Calculated properties

KCrP2Se2S5 (space group C2) by r2SCAN+rVV10 -> principal EFG component V_zz at the K site 1.41 ×10²¹ V/m², asymmetry parameter of the electric field gradient at K 0.96, K quadrupolar coupling constant C_Q (absolute value) 2.06 MHz, maximum potassium nuclear quadrupole resonance (NQR) frequency 1.18 MHz, principal EFG component V_zz at the Cr site -1.18 ×10²¹ V/m², asymmetry parameter of the electric field gradient at Cr 0.09
BiCoPtO6 (space group P-31c) by r2SCAN+U -> principal EFG component V_zz at the Bi site -9.03 ×10²¹ V/m², asymmetry parameter of the electric field gradient at Bi 0.00, Bi quadrupolar coupling constant C_Q (absolute value) 92.2 MHz, maximum bismuth nuclear quadrupole resonance (NQR) frequency 15.4 MHz, principal EFG component V_zz at the Co site 0.17 ×10²¹ V/m², asymmetry parameter of the electric field gradient at Co 0.00
Sr2LaAg2 (space group P4/mbm) by r2SCAN -> principal EFG component V_zz at the Sr site -3.54 ×10²¹ V/m², asymmetry parameter of the electric field gradient at Sr 0.81, Sr quadrupolar coupling constant C_Q (absolute value) 26.1 MHz, maximum strontium nuclear quadrupole resonance (NQR) frequency 4.11 MHz, principal EFG component V_zz at the La site 3.20 ×10²¹ V/m², asymmetry parameter of the electric field gradient at La 0.00
AlAmTeO6 (space group P-31c) by r2SCAN -> principal EFG component V_zz at the Al site 0.40 ×10²¹ V/m², asymmetry parameter of the electric field gradient at Al 0.26, Al quadrupolar coupling constant C_Q (absolute value) 1.41 MHz, maximum aluminum nuclear quadrupole resonance (NQR) frequency 0.418 MHz, principal EFG component V_zz at the Te site 2.32 ×10²¹ V/m², asymmetry parameter of the electric field gradient at Te 0.34
K3MgV2F9 (space group P-3m1) by r2SCAN+U -> principal EFG component V_zz at the Mg site 0.064 ×10²¹ V/m², asymmetry parameter of the electric field gradient at Mg 0.00, Mg quadrupolar coupling constant C_Q (absolute value) 0.306 MHz, maximum magnesium nuclear quadrupole resonance (NQR) frequency 0.092 MHz, principal EFG component V_zz at the V site -0.051 ×10²¹ V/m², asymmetry parameter of the electric field gradient at V 0.00
KMnPuBr6 (space group P-31c) by r2SCAN+U -> principal EFG component V_zz at the K site -0.34 ×10²¹ V/m², asymmetry parameter of the electric field gradient at K 0.24, K quadrupolar coupling constant C_Q (absolute value) 0.493 MHz, maximum potassium nuclear quadrupole resonance (NQR) frequency 0.249 MHz, principal EFG component V_zz at the Mn site -0.26 ×10²¹ V/m², asymmetry parameter of the electric field gradient at Mn 0.51
ThMoB4 (space group Cmmm) by r2SCAN -> principal EFG component V_zz at the Th site -9.95 ×10²¹ V/m², asymmetry parameter of the electric field gradient at Th 0.77, Th quadrupolar coupling constant C_Q (absolute value) 748 MHz, maximum thorium nuclear quadrupole resonance (NQR) frequency 206 MHz, principal EFG component V_zz at the Mo site 2.36 ×10²¹ V/m², asymmetry parameter of the electric field gradient at Mo 0.11
EuC6 (space group P63/mmc) by r2SCAN -> principal EFG component V_zz at the Eu site -19.2 ×10²¹ V/m², asymmetry parameter of the electric field gradient at Eu 0.00, Eu quadrupolar coupling constant C_Q (absolute value) 420 MHz, maximum europium nuclear quadrupole resonance (NQR) frequency 126 MHz, principal EFG component V_zz at the C site 0.69 ×10²¹ V/m², asymmetry parameter of the electric field gradient at C 0.05
LuTiSi (space group P4/nmm) by r2SCAN -> principal EFG component V_zz at the Lu site -9.64 ×10²¹ V/m², asymmetry parameter of the electric field gradient at Lu 0.00, Lu quadrupolar coupling constant C_Q (absolute value) 814 MHz, maximum lutetium nuclear quadrupole resonance (NQR) frequency 174 MHz, principal EFG component V_zz at the Ti site -0.78 ×10²¹ V/m², asymmetry parameter of the electric field gradient at Ti 0.00
Gd2Al3Ge4 (space group Cmce) by r2SCAN -> principal EFG component V_zz at the Gd site 2.40 ×10²¹ V/m², asymmetry parameter of the electric field gradient at Gd 0.76, Gd quadrupolar coupling constant C_Q (absolute value) 73.6 MHz, maximum gadolinium nuclear quadrupole resonance (NQR) frequency 40.2 MHz
Zn2Te3O7(TeO3) (space group Pnma) by r2SCAN -> principal EFG component V_zz at the Zn site -3.46 ×10²¹ V/m², asymmetry parameter of the electric field gradient at Zn 0.63, Zn quadrupolar coupling constant C_Q (absolute value) 10.2 MHz, maximum zinc nuclear quadrupole resonance (NQR) frequency 2.86 MHz
MoNi9Ga2 (space group P4/mmm) by r2SCAN -> principal EFG component V_zz at the Mo site 4.11 ×10²¹ V/m², asymmetry parameter of the electric field gradient at Mo 0.00, Mo quadrupolar coupling constant C_Q (absolute value) 2.19 MHz, maximum molybdenum nuclear quadrupole resonance (NQR) frequency 0.656 MHz, principal EFG component V_zz at the Ga site 0.60 ×10²¹ V/m², asymmetry parameter of the electric field gradient at Ga 0.00
La4ZrAs5 (space group I4) by r2SCAN+rVV10 -> principal EFG component V_zz at the La site 4.03 ×10²¹ V/m², asymmetry parameter of the electric field gradient at La 0.08, La quadrupolar coupling constant C_Q (absolute value) 20.1 MHz, maximum lanthanum nuclear quadrupole resonance (NQR) frequency 4.30 MHz, principal EFG component V_zz at the Zr site 7.62 ×10²¹ V/m², asymmetry parameter of the electric field gradient at Zr 0.00
Nb2Mn4Zn3C3 (space group C2/c) by r2SCAN -> principal EFG component V_zz at the Nb site 1.52 ×10²¹ V/m², asymmetry parameter of the electric field gradient at Nb 0.45, Nb quadrupolar coupling constant C_Q (absolute value) 11.8 MHz, maximum niobium nuclear quadrupole resonance (NQR) frequency 1.93 MHz
K2CmCl5 (space group Pnma) by r2SCAN+rVV10 -> principal EFG component V_zz at the K site -0.87 ×10²¹ V/m², asymmetry parameter of the electric field gradient at K 0.98, K quadrupolar coupling constant C_Q (absolute value) 1.26 MHz, maximum potassium nuclear quadrupole resonance (NQR) frequency 0.725 MHz
AuSnGeAs (space group R3m) by r2SCAN+rVV10 -> principal EFG component V_zz at the As site -0.13 ×10²¹ V/m², asymmetry parameter of the electric field gradient at As 0.05, As quadrupolar coupling constant C_Q (absolute value) 0.988 MHz, maximum arsenic nuclear quadrupole resonance (NQR) frequency 0.494 MHz